Calculated properties

otherwise H-covered 4H-SiC(0001), reaction H(g) + SiH3* → SiH2* + H2(g) (abstraction by a radical) at a surface Si atom, a neighbouring Si bears H, 0.98 nm² cell / ωB97M-V//r²SCAN+rVV10 (remark: not checked against measurements) / reactant adsorption energy (negative if bound) -0.01 eV / reaction energy after desorption of the gaseous product, relative to the separated reactants -0.74 eV / reaction energy ΔE, separated reactants → adsorbed products (before desorption) -0.79 eV / E_des of the gaseous product 0.05 eV
Ni(CH2CHCH2)2(ads) → Ni(CH2CHCH2)(CH2CCH2)(ads) + H(ads) on Si-terminated NiSi2(111), CH2CHCH2-precovered at 5.2 nm⁻², lateral cell area: 1.15 nm² / rev-vdW-DF2 (remark: this method missed its lab check on clean surfaces' barriers; the layer has a lower arrangement that the search missed; the surface itself rearranges; the search may have missed a lower arrangement of the layer) / saddle-point energy with respect to the gaseous reactant 1.96 eV
Al_Sn in free-standing puckered monolayer SnSe / dielectric-dependent range-separated hybrid r²SCAN (remark: the same atoms are lower as another defect; such values missed their lab check) / ε(0/−1) − E_v 1.46 eV / E_c − ε(0/−1) 0.73 eV / ε(0/-1) − E_vac -3.62 eV
GaN, defect pair of F at the N position and F at the N position, q = +1, S = 1/2, approximately C1 symmetry / HSE06 (remark: this charge is never the stable one) / total fluorine spin population 0.03 electrons / total gallium spin population 0.63 electrons / total nitrogen spin population 0.34 electrons
a 6-layer stack of MoS2 in AbA BcB CaC AbA CaC AbA stacking, sites lettered from the bottom, anions in capitals / r²SCAN+rVV10 (remark: not checked against measurements) / avg. ESP at layer 2 atoms minus avg. ESP at layer 1 atoms (bottom-up numbering) -46.8 mV / number of electrons transferred per unit area from layer 1 to layer 2 above it 1.67 ×10¹² cm⁻² / avg. ESP at layer 3 atoms minus avg. ESP at layer 2 atoms (bottom-up numbering) -56.0 mV / number of electrons transferred per unit area from layer 2 to layer 3 above it 1.76 ×10¹² cm⁻² / avg. ESP at layer 4 atoms minus avg. ESP at layer 3 atoms (bottom-up numbering) -55.1 mV / number of electrons transferred per unit area from layer 3 to layer 4 above it 1.78 ×10¹² cm⁻²
amorphous gallium-zinc oxide (5:1 Ga:Zn), Ga atom (bonded to 5 O at 1.86 to 2.11 Å), defect-free, melt-quenched sample 5 / r2SCAN (remark: such values missed their lab check; a learned potential made the glass) / nuclear quadrupole coupling constant C_Q of ⁷¹Ga -16.8 MHz / EFG asymmetry parameter η 0.71
hexagonal La2O3 in P-3m1, C on O's site, net spin 0 μB at charge +4 and 1 μB at charge +3, in a metastable form at charge +3 / HSE06 (remark: it has rearranged away from the named sites; one charge is never the lowest (negative U); an unsure charge correction; such energies were too low in their lab check) / vertical emission energy for radiative electron capture at charge state +4 0.58 eV / vertical photoionization energy for electron emission from charge state +3 3.33 eV
hydroxylated m-HfO2(-111) with 2.3 terminal OH, 2.3 bridging OH and 2.3 H2O per nm², Al atom (in C4H10AlO; bonded to O and C, and to 2 O of the surface) of the adsorbed product of the step O-H* + AlMe2(OiPr) → O-AlMe(OiPr)* + CH4, at a coverage of 0.76/nm² / PBEsol ΔSCF on r²SCAN+rVV10 geometries (remark: its lab check passed, but had no case like this; its calibration, in a metal, may not carry over; the product may have lower forms) / binding energy E_b of the aluminum 2p3/2 level with respect to the vacuum level of the surface without adsorbates (calibrated to one measured line) 78.66 eV
bilayer of GaSe-type Ga2SeTe (Se-Ga-Ga-Te from the bottom) on SnSe2 in AbC BaaB stacking, stacking notation starts at the bottom, capitals mark anions, common in-plane lattice imposed on the layers / HSE06 on r²SCAN+rVV10 geometries (remark: not checked against measurements) / theoretical bandgap 0.54 eV
ZnS in F-43m, Cl_S substitutional defect at a 30° Shockley partial with S core, Burgers vector 1/6⟨112⟩, line along ⟨110⟩, glide plane (111), core structure: glide set, unreconstructed, one defect per 15.2 Å of line / r2SCAN (remark: this method missed its lab check in Si; includes the potential of a charged line, which depends on the cell) / dislocation binding energy for a Fermi level 0.99 eV above the valence band maximum, positive if attractive 1.40 eV / dislocation binding energy for a Fermi level 2.47 eV above the valence band maximum, positive if attractive 1.40 eV
AlSb (F-43m) with Ge on 1.56% of the Al sites (2.7×10²⁰ cm⁻³), periodic array of neutral dopants, at the undoped r2SCAN+rVV10 lattice, no spin-orbit coupling / TASK on r²SCAN geometries (remark: not checked against measurements) / theoretical VBM-referenced mean energy of the in-gap impurity band (IB) for majority spin 1.34 eV / theoretical bottom of the majority-spin impurity band in the band gap, measured from the valence band maximum 1.07 eV / theoretical top of the spin-up (majority) in-gap impurity band, referenced to the valence band top 1.41 eV / degree of filling of the spin-majority impurity band in the forbidden gap 95 % / percentage germanium character of the dopant-induced in-gap band in the majority spin channel 22 % / total projected weight on Ge's neighbors of the in-gap impurity states in the majority spin channel 53 %
an O vacancy with added N near the interface of amorphous ZrO2 on amorphous SiO2, 1.2 Å into the amorphous ZrO2 from interface 1 / r2SCAN (remark: one site in one model; a metastable level in HSE06; the defect moves or rebonds away from this site; includes a wider rearrangement of the stack; an unsure charge correction; the same calculation in HSE06 missed its lab check) / ε(+4/+3) − E_VBM, a-ZrO2 2.49 eV / ε(+3/+2) − E_VBM, a-ZrO2 1.49 eV
polar orthorhombic Pca21 phase of ZrO2 with selenium on 3.12% of the anion sites, relaxed lattice, Zr32O62Se2 simulation cell / r²SCAN+rVV10 (remark: not checked against measurements) / a lattice parameter 5.311 Å / cell parameter b 5.105 Å / c 5.107 Å
CO on OH/H-terminated AlN(10-10), one OH per top Al and one H per top N, molecular adsorption, coverage 1.08 nm⁻² / HSE06-D3//r²SCAN+rVV10 (remark: not checked against measurements; the surface is metastable, as it has a lower form) / adsorbate binding energy E_b (more negative = stronger binding) -0.21 eV
α-Al2O3(0001) (hydroxylated, bridging OH: 15.3 nm⁻²), band of the bend of OH bonded to two Al (the lower in wavenumber of 2 such; 2 modes per cell) at the reacting site before the step O-H* + Ru(EtCp)2 → O-Ru(EtCp)* + EtCpH, A_cell = 1.4 nm² / rev-vdW-DF2 (remark: such values missed their lab check in r2SCAN+rVV10; less sure, as it couples to atoms that were held) / intensity-weighted mean harmonic frequency 773 cm-1
RuAl(110) with 4.0 F per nm² on its terrace, etch step *RuF3 + *F → RuF4(g) (the Ru is an adatom, and takes F from the terrace), 1.00 nm² cell / RPBE//r²SCAN+rVV10 (remark: not checked against measurements; a structure isn't fully relaxed; its electronic state is in doubt; r2SCAN+rVV10's magnetism here may be an artefact; the open-shell product is less sure) / ΔE_des of the volatile product from its most stable adsorbed configuration located 3.89 eV
2H-WSe2 (P63/mmc) with Si on 2.08% of the Se sites (6.7×10²⁰ cm⁻³), bulk layered crystal, periodic array of neutral dopants, at the undoped r2SCAN+rVV10 lattice, site symmetry 3m / r²SCAN+rVV10 (remark: not checked against measurements) / mean radius R_1 of the first coordination shell of Si 2.504 Å / d_min(Si–NN) 2.399 Å / maximum nearest-neighbor (NN) distance d_max of Si 2.819 Å / off-site displacement of the silicon atom 0.40 Å / mean nearest-neighbour distance at the substitution site in the pristine host 2.533 Å
a-InGaZnO (In:Ga:Zn = 5:1:6), O atom (bonded to 3 In and 1 Zn; 3.48 Å from the defect) at interstitial H (charge -1; as a hydroxyl; nearest metals Zn at 2.6 Å, In at 2.7 Å, Ga at 2.8 Å, In at 2.9 Å and In at 2.9 Å) / r2SCAN (remark: such values missed their lab check; a learned potential made the glass; it may ionize in a larger cell; metals trap two of the electrons, and in HSE06 such forms are almost never as stable as charge +1; the sign means little, as η is near 1) / ¹⁷O quadrupolar coupling constant C_Q -1.98 MHz / EFG asymmetry parameter η 0.98
a-InGaZnO (In:Ga:Zn = 1:4:1), O atom (bonded to 2 Ga and 1 Zn; 3.05 Å from the defect) at an O vacancy holding one H (charge -1; as H on metal; the missing O was bonded to 1 In, 2 Ga and 1 Zn; nearest metals Zn at 2.1 Å, In at 2.2 Å, Ga at 2.2 Å, Ga at 2.8 Å and Zn at 3.1 Å) / r2SCAN (remark: such values missed their lab check; a learned potential made the glass; it may ionize in a larger cell; metals trap two of the electrons, and in HSE06 such forms are almost never as stable as charge +1) / ¹⁷O quadrupolar coupling constant C_Q 5.52 MHz / EFG asymmetry parameter η 0.60
V_Si near the SiO2/4H-SiC(1-100) interface, 1.1 Å deep in the 4H-SiC at interface 2, bonded to 3 C atoms and 1 O atoms / HSE06 (remark: one site in one model; a metastable level; the defect moves or rebonds away from this site; includes a wider rearrangement of the stack; its rebonding leaves an atom further out short of a bond; a broken-symmetry spin state; this method missed its lab check; includes rebonding) / vertical 0-to--1 level measured from the valence band maximum of 4H-SiC 2.99 eV / E_rel (q: 0 → -1, after the vertical transition) 0.45 eV / vertical -1-to-0 level measured from the valence band maximum of 4H-SiC 1.16 eV / E_rel (q: -1 → 0, after the vertical transition) 1.38 eV / mass-weighted displacement ΔQ between charge states 0 and -1 16.0 amu^½ Å
hydroxylated bixbyite In2O3(111), with 3.4 bridging OH per nm², reaction O-H* + O-Sn(NMe2)3* → (O)2Sn(NMe2)2* + HNMe2 (later ligand exchange; following O-H* + Sn(NMe2)4 → O-Sn(NMe2)3* + HNMe2; the grafted Sn is bonded to one O of the surface), 1.78 nm² cell / HSE06-D3(BJ)//r²SCAN+rVV10 (remark: r2SCAN+rVV10 missed its lab check on barriers; a higher saddle may lie on the way; the saddle covers only a later part of the step; the saddle covers only part of the step) / reverse barrier from the adsorbed products 0.01 eV
hydroxylated (101) surface of α-cristobalite SiO2, 4.9 OH nm⁻², all single silanols, reaction O-SiH2Me* + O3 → O-SiHMe(OOOH)* (oxidant's insertion; following O-H* + SiH3Me → O-SiH2Me* + H2; the grafted Si is bonded to one O of the surface), lateral cell area of 1.63 nm² / r²SCAN+rVV10 (remark: not checked against measurements; one determinant describes ozone poorly) / barrier height referenced to the adsorbed state 0.22 eV / apparent activation energy (TS relative to the separated reactants) -0.16 eV / activation energy of the reverse reaction 3.56 eV / overall energy barrier (largest rise from any state to a later one) 0.22 eV
cyclo[CCH2CHCHCCHCHCH]* + O* → cyclo[CCHCHCHCCHCHCH]* + OH* on Rh(100) / harmonic transition-state theory on r²SCAN+rVV10//rev-vdW-DF2 (remark: the same calculation in rev-vdW-DF2 missed its lab check on barriers) / log10 k_fwd (s⁻¹ per site, unit coverages) at 200 °C 2.5 / log10 k_fwd (s⁻¹ per site, unit coverages) at 300 °C 4.3 / log10 k_fwd (s⁻¹ per site, unit coverages) at 400 °C 5.7 / log₁₀(k_−1/s⁻¹), reverse step, per site with θ = 1 for each reacting adsorbate, T = 300 °C 2.9
Hf in P63/mmc, in tension along [10-10], other stresses relaxed / r2SCAN / true stress in tension at 1% strain 1.56 GPa / true stress in tension at 2.5% strain 3.72 GPa / true stress in tension at 5% strain 6.91 GPa
inward diffusion of S at the Nb(110) surface, 1.6 S atoms/nm², from its most stable site on the surface to that up to 2.15 Å deep / r²SCAN+rVV10 on rescaled rev-vdW-DF2 geometries (remark: not checked against measurements) / ZPE-uncorrected overall barrier 2.69 eV
the aqueous cleavage of the Si-Si bond of SiH(NH2)2-SiH3 (a cluster model of silicon-rich nitride) by water, 3 further explicit waters, in pure water, associative path / ωB97M-V/C-PCM//B3LYP-D4 (remark: this method missed its lab check) / maximum Gibbs energy rise from the reactants or any minimum to a later transition state at 25 °C 79.0 kJ/mol / log10(k_Eyring/s⁻¹) per bond at 25 °C in pure water -1.0
beta-Ga2O3 in C2/m, Zr on Ga's site next to interstitial O, charge 0, spin 1/2, on the Ga site with 6 O at a mean 2.00 Å, about C1 symmetry, nucleus: Ga with 4 O at 1.83 to 1.89 Å, 2.38 Å from the atom with the most spin / r²SCAN on HSE06 geometries (remark: this charge is never the stable one) / ⁶⁹Ga quadrupolar coupling constant C_Q 26.8 MHz / atomic spin population (Voronoi partitioning) -0.006 electrons
Ni substituting for Ti at the (113) twin boundary in C54 TiSi2, 1.4 solute atoms per nm², with a the shortest axis and c the longest / RPBE (remark: not checked against measurements) / segregation energy relative to the equivalent site in bulk TiSi2 (negative if bound), most stable site -1.66 eV
layer of (001)-oriented m-HfO2 with an amorphous SiO2 underlayer, Hf atom (bonded to 6 O at 1.90 to 2.42 Å; 2.1 Å from the defect's centre; 1.5 Å into the monoclinic HfO2 from the interface) at an O vacancy (charge 0; 3.4 Å into the monoclinic HfO2 from the interface) in a stack / PBEsol ΔSCF on HSE06 geometries (remark: atoms' shifts narrowly missed their lab check; one small model of the interface; the frozen core made Hf's shifts 21% too large in test molecules) / change in the same atom's Hf 4f binding energy on introducing the defect -0.73 eV / initial-state Hf 4f binding energy shift relative to the same atom in the defect-free structure -0.32 eV / contribution of final-state screening to the hafnium 4f XPS shift compared with the same atom without the defect -0.41 eV
Ti3SiC2 in P6_3/mmc, In at the C position / RPBE on r²SCAN geometries (remark: not checked against measurements) / solution energy of In relative to bulk In and diamond 7.41 eV
bare NiSi(010), in the setting Pnma, whose b is the shortest axis, surface Ni atom (bonded to 4 Si, and to 2 C of the adsorbate; 0.1 Å above the adsorbate-free surface's top heavy atom) beside intact adsorbed Ru(EtCp)2, coverage 0.44 per nm² / r²SCAN+rVV10 (remark: the thin slab distorts; the surface is metastable, as it has a lower form; partly dissociated, with a bond stretched by over 18%) / smallest bond length d(Ni–Si) 2.22 Å / maximum bond distance r_max(Ni–Si) 2.34 Å / shortest Ni–C bond length to the adsorbate 2.32 Å / longest Ni–C(ads) bond length 2.38 Å
gaseous BF2(OH2), name: aquadifluoroboron / G0W0@ωB97X-D3(BJ)//ωB97X-D3(BJ) (remark: not checked against measurements) / binding energy of occupied level 1, counted from the highest, with levels of like energy grouped 8.1 eV / binding energy of occupied level 2, counted from the highest, with levels of like energy grouped 14.7 eV / binding energy of occupied level 3, counted from the highest, with levels of like energy grouped 14.8 eV / binding energy of occupied level 4, counted from the highest, with levels of like energy grouped 15.0 eV / binding energy of occupied level 5, counted from the highest, with levels of like energy grouped 15.2 eV / binding energy of occupied level 6, counted from the highest, with levels of like energy grouped 15.8 eV